At the r²SCAN+rVV10 level, the reaction [C7H8N]* + MoCl5 → Cl* + [C7H8N]MoCl4 at a full inhibitor layer of p-toluidine (bound by toluidine → C7H8N* + ½ H2; 5.6 per nm²) on bare TiN(100) (1.78 nm² cell) (remark: not checked against measurements; from a constrained structure, not a true saddle; the adsorbed precursor is ionized, so this holds only at about one per cell) shows an activation barrier (from the adsorbed state) of 8.02 eV.

According to rev-vdW-DF2//r²SCAN+rVV10, the reaction Ru(C6H6)(chd) → C12H13Ru* + H* (by C-H scission; Ru(C6H6)(chd) = (benzene)(1,3-cyclohexadiene)ruthenium) on bare C54-TiSi2(001) (1.57 nm² cell) (remark: r2SCAN+rVV10 missed its lab check on barriers; a higher saddle may lie on the way; the adsorbed molecule has a nearly broken bond; the slab has a lower form) has an activation barrier (from the adsorbed state) of 0.64 eV.

At the HSE06-D3(BJ)//r²SCAN+rVV10 level, the reaction MoCl5 → MoCl4* + Cl* on hydroxylated monoclinic HfO2(-111), with 2.3 terminal OH and 2.3 bridging OH per nm² (1.31 nm² cell) (remark: r2SCAN+rVV10 missed its lab check on barriers; a higher saddle may lie on the way; an unconfirmed saddle; includes a rearrangement of the surface; other bonds change too; the saddle covers only part of the step; the saddle may be that of another motion) shows an activation barrier (from the adsorbed state) of 0.26 eV.

According to HSE06-D3(BJ)//r²SCAN+rVV10, the reaction MoO2Cl2 → MoO2Cl* + Cl* on Ge(100)-(2×1), with one H on each dimer atom (1.28 nm² cell) (remark: r2SCAN+rVV10 missed its lab check on barriers; a lower path may exist) has an activation barrier (from the adsorbed state) of 1.80 eV and a transition-state energy (relative to the separated reactants) of 1.13 eV.

At the HSE06-D3(BJ)//r²SCAN+rVV10 level, the reaction O-H* + NiCp2 → O-Ni(C5H5)* + CpH (NiCp2 = bis(cyclopentadienyl)nickel) on OH-terminated amorphous SiO$_2$ (4.1 OH nm⁻²) (in-plane cell area 1.45 nm²) (remark: r2SCAN+rVV10 missed its lab check on barriers; one patch of a glass that a learned potential made; the adsorbed and transition states count from slightly different forms of the surface; the reference surface relaxed to a lower form; the slab has a lower form) shows an activation barrier (from the adsorbed state) of 1.08 eV.

At the rev-vdW-DF2//r²SCAN+rVV10 level, the reaction Ru(acac)3 → RuC15H21O6* (in which its C bonds to the surface's O; Ru(acac)3 = tris(acetylacetonato)ruthenium) on monoclinic ZrO$_2$($\bar{1}$11), hydroxylated (4.5 bridging OH per nm²) (in-plane cell area 1.33 nm²) (remark: r2SCAN+rVV10 missed its lab check on barriers; a lower, reacted state exists; crowded by its periodic images) shows an activation barrier (from the adsorbed state) of 0.66 eV.

At the optB88-vdW//r²SCAN+rVV10 level, the reaction Hf(MeCp)2Me(OMe) → C14H19HfO* + H* (by C-H scission; Hf(MeCp)2Me(OMe) = methoxo(methyl)bis(methylcyclopentadienyl)hafnium) on clean Ru(0001) (in-plane cell area 1.01 nm²) (remark: r2SCAN+rVV10 missed its lab check on barriers; crowded by its periodic images; other bonds change too; the adsorbed molecule has a nearly broken bond) shows an activation barrier (from the adsorbed state) of 0.16 eV.

At the optB88-vdW//r²SCAN+rVV10 level, the reaction Mo(PhEt)2 → C16H19Mo* + H* (by C-H scission; Mo(PhEt)2 = bis(ethylbenzene)molybdenum) at a full inhibitor layer of aniline (bound by aniline → C6H6N* + ½ H2; 2.7 per nm²), less one molecule per cell, on clean W(110) (in-plane cell area 1.48 nm²) (remark: not checked against measurements; crowded by its periodic images) shows an activation barrier (from the adsorbed state) of 0.64 eV.